First-principles data

| compound | symmetry | system | functional | remark | result | observed |
|---|---|---|---|---|---|---|
| C6 Ge3 Sn1 | I-4m2 | - | GFN1-xTB (tight binding) | - | average volume per atom 11.2 A^3/atom | - |
| Au1 Ni1 S2 | P2/c | - | r2SCAN meta-GGA | - | calculated bandgap 0.00 eV | - |
| Ag2TiGaO4 | C2/m | - | vdW-DF2 | - | density of electronic states g(E) within roughly 0.4 eV on either side of the Fermi level 0.345 states/eV per atom | - |
| As2 Mn6 Ni1 | P-62m | - | LDA+SOC | doubtful | density of electronic states g(E) within roughly 0.2 eV on either side of the Fermi level 1.071 states/eV per atom; largest local spin magnetic moment μ_spin 2.742 μ_B; maximum absolute site-resolved orbital moment m_orb 0.023 μ_B | - |
| C2ClNO | P-1 | - | r²SCAN+D3(BJ) | - | average volume per atom 16.9 A^3/atom | - |
| Mn1 Ti1 W2 | P4/nmm | +2.4% biaxial strain in the (001) plane, other dimensions held | DFT (PBEsol) | - | spectral reflectance at 589 nm 60.47 %; n at 589 nm 4.248; optical constant k at λ = 589 nm 3.930; n at 193 nm 0.911; optical constant k at λ = 193 nm 2.870 | - |
| Pb3Cd2S3Te2 | R3m | +1.5% uniaxial strain along [1-100] | r2SCAN meta-GGA | - | directional harmonic mean hole mass ⟨1/mh*⟩⁻¹ 0.484 m₀; strain energy Es 0.754 meV atom⁻¹; uniaxial stress (tension positive) 0.643 GPa | - |
| LuCuSSe | C2/m | - | r2SCAN meta-GGA | - | average volume per atom 21.1 A^3/atom | - |
| Ir8 Mg1 | I4/mmm | - | GFN1-xTB (tight binding) | - | second-order elastic constant C44 38.92 GPa; Poisson's ratio (Voigt–Reuss–Hill average) 0.359; longitudinal wave velocity of the polycrystalline aggregate 3.274 km s⁻¹; aggregate shear-wave velocity VS 1.535 km s⁻¹; θD from elastic constants 206.3 K | - |
| Ir1 Nb4 Ti5 | P4/mmm | on the lattice of Ti5Mo4Ir | WC | - | density of electronic states g(E) within roughly 0.2 eV on either side of the Fermi level 1.323 states/eV per atom | - |
| Bi1 C3 Lu1 N6 | R3 | - | PET-OMat-S (machine-learned potential) | - | average volume per atom 16.6 A^3/atom | - |
| 3R-MoSe2 | - | - | DFT-LDA | - | directional harmonic mean hole mass ⟨1/mh*⟩⁻¹ 1.019 m₀ | MoSe2 (phase not stated): hole mass = 0.67 m_e (monolayer, spin-resolved, lighter of two spin-split valence bands) |